DFT results

Q: What does RPBE give for a sheet of GeBi2Te4 (under +1% of biaxial strain in its plane)?
A: The E_vac − E_VBM is 5.1 eV.

Task: estimate the revPBE+D3(BJ) result for ordered Ge0.5Si0.5O2 (Pmn2_1).
Answer: computed electronic band gap 2.7 eV

Q: What does PBEsol give for Mo1 S4 Ta1 (P-6m2)?
A: The DOS within ~0.4 eV of EF is 0.332 states/eV per atom.

Q: What does HSE06@PBE give for a sheet of BeCl2 (P-3m1) (3 layers)?
A: The computed min. direct gap is 7.667 eV.

Q: What does PET-OMat-S (machine-learned potential) give for Hf1 N8 Ti2 W1 Zr4 (I4/mmm)?
A: The arithmetic mean of the Voigt and Reuss shear moduli is 132.1 GPa, the Hill-averaged Young's modulus is 338.9 GPa, the Γ-point frequency of the computational cell's topmost phonon branch is 575.9 cm-1, the enthalpy of mixing ΔH_mix from the P4/mmm end members HfZr2TiN4 and WZr2TiN4 is -21.33 meV per atom, the ν_VRH is 0.283 and the polycrystalline longitudinal elastic wave velocity vl is 7.117 km s⁻¹.

Task: estimate the RPBE result for CaFe2PAs (I4mm).
Answer: DOS within ~0.4 eV of EF 0.543 states/eV per atom

Q: What does PBE+D2 give for a 2D form of CdI2-type nickel dioxide (2 ML)?
A: The E_vac − E_VBM is 7.9 eV.

Task: estimate the r2SCAN result for a C1 Ge1 Si1 Sn1(11-20) slab (P3m1) (7.4 Å slab).
Answer: E_vac − E_VBM 4.7 eV